Simulation summary

Task: estimate the optB88-vdW//rev-vdW-DF2 result for SiH4 adsorbed on Si-terminated NiSi2(111) with 15.6 × 10¹⁴ atoms/cm² of predeposited Si (1.15 nm² cell) (remark: the same calculation in rev-vdW-DF2 missed its lab check on clean surfaces).
Answer: adsorption energy (negative if bound) -0.22 eV and change in adsorption energy from the clean surface (positive if weaker) 0.03 eV

Q: What does RPBE//rev-vdW-DF2 give for (CH3)3CNH2/Rh(111) with 1.9 EtCp nm⁻² preadsorbed (1.57 nm² cell) (remark: the same calculation in rev-vdW-DF2 missed its lab check on clean surfaces)?
A: The adsorption energy (negative if bound) is -0.18 eV.

Q: What does r2SCAN+rVV10//rev-vdW-DF2 give for CH3 adsorbed on Al/Sc-terminated Al3Sc(111) precovered with 2.5 (MeCp) per nm² (2.03 nm² cell) (remark: the same calculation in rev-vdW-DF2 missed its lab check on clean surfaces; the surface itself rearranges; may include a further rebuilding of the surface)?
A: The adsorption energy (negative if bound) is -1.81 eV.

Q: What does rev-vdW-DF2 give for MoOCl3 adsorbed on Mo(110) with an O precoverage of 10.7 nm⁻² (1.12 nm² cell) (remark: this method missed its lab check on clean surfaces; the layer rearranges into a higher form than its reference, and a lower one may exist; an adsorbed state may be short-lived; it may split as it lands; a ligand has nearly left the adsorbed molecule; the layer has a lower arrangement that the search missed)?
A: The adsorption energy (negative if bound) is -3.18 eV and the change in adsorption energy from the clean surface (positive if weaker) is 2.19 eV.

Task: estimate the ωB97M-V//r2SCAN+rVV10 result for CO on Ge(100)-(2×1) bearing a SH–H pair on every dimer in the same-side (non-alternating) arrangement along the row (coverage 0.78 per nm², intact) (remark: not checked against measurements).
Answer: adsorption energy (negative if bound) -0.15 eV

Q: What does optB88-vdW//rev-vdW-DF2 give for PF3 adsorbed on Al-terminated NiAl(100) (remark: the same calculation in rev-vdW-DF2 missed its lab check)?
A: The adsorption energy (negative if bound) is -2.42 eV and the formation energy (against HF(g), PH3(g) and H2(g)) is -3.96 eV.

Task: estimate the HSE06-D3//r2SCAN+rVV10 result for H2 adsorbed on CH3-terminated Si(111), with one CH3 on each top Si atom (coverage 0.87 per nm², intact) (remark: not checked against measurements).
Answer: adsorption energy (negative if bound) -0.05 eV

Task: estimate the optB88-vdW//rev-vdW-DF2 result for cyclo[CH2CH2CH2CHCH] adsorbed on Al-terminated Ni2Al3(10-11) (remark: the same calculation in rev-vdW-DF2 missed its lab check).
Answer: adsorption energy (negative if bound) -1.72 eV and formation energy (against CH4(g) and H2(g)) 3.09 eV

Task: estimate the RPBE//rev-vdW-DF2 result for SiH3CH3 on Si-terminated NbSi2(10-12) with 16.3 F atoms per nm² preadsorbed (1.53 nm² cell) (remark: the same calculation in rev-vdW-DF2 missed its lab check on clean surfaces; the surface itself rearranges; it may split as it lands; the layer has a lower arrangement that the search missed; may include a further rebuilding of the surface).
Answer: adsorption energy (negative if bound) 0.19 eV

Q: What does RPBE//rev-vdW-DF2 give for IrH(CO)4 adsorbed on Ir(111) precovered with 5.8 CO per nm² (1.03 nm² cell) (remark: the same calculation in rev-vdW-DF2 missed its lab check on clean surfaces; the layer rearranges into a higher form than its reference, and a lower one may exist; an adsorbed state may be short-lived; it may split as it lands)?
A: The adsorption energy (negative if bound) is 0.10 eV.

Task: estimate the r2SCAN+rVV10 result for AsH3 on hydroxylated bixbyite Y2O3(111) with 3.1 bridging OH per nm² (coverage 0.52 per nm², intact) (remark: not checked against measurements).
Answer: adsorption energy (negative if bound) -0.46 eV

Task: estimate the r2SCAN+rVV10 result for ZnEt2 adsorbed on GaN(10-10), with one OH on each top Ga and one H on each top N (coverage 1.01 per nm², intact) (remark: not checked against measurements).
Answer: adsorption energy (negative if bound) -1.02 eV